Calculations on Rb2SmTmO4 (P2/m) with DFT-r2SCAN yield a volume of 17.3 Å³ per atom.
Calculations on Sr3Rh2Zn3 (Pnma) with DFT-r2SCAN yield a volume of 23.9 Å³ per atom.
Calculations on Rb2LaCeSe4 (P2/m) with r2SCAN+rVV10 yield a volume of 33.3 Å³ per atom.
With r2SCAN+U, we obtain for Ba2NpNbO6 (C2/m) a volume of 15.8 Å³ per atom.